DFT results

VPt2S2Se4 in P-3m1, spins alternating (10-10) planes
functional: TM
total magnetic moment per atom: 0.00 μ_B/atom

Li4Cu5 intermetallic in I4/mmm
functional: MACE-MPA-0 (machine-learned potential)
Voigt–Reuss–Hill shear modulus: 26.11 GPa
Young's modulus (Voigt–Reuss–Hill average): 68.39 GPa
elastic tensor component C11: 113.1 GPa
elastic tensor component C12: 19.66 GPa
elastic tensor component C13: 47.51 GPa
elastic tensor component C33: 82.63 GPa

barium scandium gold sulfide (Ba2ScAuS6) in Fm-3m
functional: BEEF-vdW
D(E) averaged from about 0.2 eV below to about 0.2 eV above EF: 0.659 states/eV per atom

wurtzstannite CZTS, biaxially strained by -1.2% in the (010) plane
functional: HSE06
calculated VBM–CBM gap: 1.45 eV

CaRuO4 in I41/amd
functional: PBEsol+DMFT
calculated VBM–CBM gap: 0.28 eV

As1 K1 N2 in Fd-3m
functional: HSE06
calculated VBM–CBM gap: 1.96 eV

Ag2 Cd1 Ge1 S1 Te3 in Cm, Cm configuration, 67% heteroatomic pairs
functional: r2SCAN
volume per atom: 29.6 Å³ per atom

Fe2CoPd intermetallic in Cmmm
functional: PBEsol
total magnetic moment per atom: 1.87 μ_B/atom

ordered Ta0.5Nb0.5Sn2 in I422
functional: SevenNet-l3i5 (machine-learned potential)
lowest Γ-point phonon frequency excluding acoustic modes (imaginary reported as negative): 28.56 cm⁻¹

ordered Ga0.2Al0.8P0.2As0.8 in Imm2
functional: GFN1-xTB (tight binding)
volume per atom: 21.9 Å³ per atom

Cu1 Mg8 Pd2 Pt4 Zn1 in P2/m
functional: PBEsol
formation energy from the elements: -0.62 eV/atom

barium copper phosphide (BaCu2P2) in I4/mmm
functional: r2SCAN
a: 4.000 angstrom
cell parameter along the c axis: 12.03 angstrom
D_calc: 5.633 g/cm^3
nearest-neighbor distance averaged over all atoms: 2.542 angstrom
shortest bond length from Ba to its first coordination sphere: 3.347 angstrom
longest Ba–X distance (X = first-shell neighbor): 3.611 angstrom

TaCoIrNi intermetallic in Pmmm
functional: HSE03
calculated VBM–CBM gap: 0.00 eV

iron manganese silicide (Fe3MnSi4) in R3
functional: PET-OMat-S (machine-learned potential)
elastic tensor component C44: 129.8 GPa
polycrystalline Poisson's ratio ν (Hill average): 0.232
polycrystalline longitudinal elastic wave velocity vl: 7.967 km/s
transverse sound velocity vt of the polycrystalline aggregate: 4.706 km/s
Debye characteristic temperature from elastic data: 696.2 K

Cd1 In2 O6 Si1 in R3, uniaxial strain ε = +3% along [0001]
functional: rMS-RPBEl
electron effective mass: 0.20 m_e

C4H7N3S2 in P2_1/c
functional: rVV10
bulk modulus B0: 12 GPa

ZrPd6Bi in P4/mmm
functional: HSE06
formation energy from the elements: -0.71 eV/atom

trifluoroiodomethane in Cmc2_1
functional: BEEF-vdW
calculated VBM–CBM gap: 3.19 eV

Bi1 Na1 O6 Pb1 Ti1 in F-43m
functional: mBJ
remark: doubtful
hole effective mass mh* harmonically averaged over directions: 1.824 m_e

FeCoPd4Cu10 intermetallic in C2/m, in the FeCoPd4Ni10 lattice
functional: HSE12s
total magnetic moment per atom: 0.35 μ_B/atom

Li7Ni2 intermetallic in P-31m
functional: BEEF-vdW
volume per atom: 14.5 Å³ per atom

Mg2PdAl intermetallic in P4/mmm, uniaxial strain ε = -3.6% along [100]
functional: LDA
volume per atom: 16.3 Å³ per atom

Fe3Pd intermetallic in Cmmm
functional: SCAN
D(E) averaged from about 0.2 eV below to about 0.2 eV above EF: 0.673 states/eV per atom
average electron speed at the Fermi level: 4.217 10⁵ m/s
DOS spin polarization near EF: -58.66 %
largest local magnetic moment (spin contribution): 2.928 Bohr magnetons

WOs3P6Sb2 in Cm
functional: r2SCAN
formation energy from the elements: 0.01 eV/atom

C2 Pb1 Si1 in Pmm2
functional: SevenNet-0 (machine-learned potential)
remark: doubtful: it includes the strain energy of another functional's geometry
formation energy from the elements: 0.79 eV/atom

hafnium zirconium tin sulfide (Hf2ZrSnS8) in P2/m
functional: r²SCAN+rVV10
remark: doubtful
electron effective mass: 0.46 m_e

K2NaLiPbO4 in Cm
functional: HLE16
electron effective mass: 0.79 m_e

CO2 in P42/mnm, at 0.5 GPa
functional: r²SCAN+D3(BJ)
remark: doubtful
hole effective mass mh* harmonically averaged over directions: 2.945 m_e

palladium lead germanide (Pd5PbGe) in P4/mmm
functional: HSE06
calculated VBM–CBM gap: 0.00 eV

calcium vanadium chromium boride (CaVCrB6) in Imm2
functional: HSE12s
calculated VBM–CBM gap: 0.00 eV

platinum palladium silicide (Pt2Pd3Si4) in P3m1
functional: r2SCAN
D_calc: 9.389 g/cm^3
nearest-neighbor distance averaged over all atoms: 2.392 angstrom
a: 3.621 angstrom
cell parameter along the c axis: 12.80 angstrom
average Pd-site bond length (first coordination sphere): 2.618 angstrom

LiNbO3-type zinc metastannate, uniaxial strain ε = +3.6% along [1-100]
functional: r2SCAN
electron effective mass: 0.21 m_e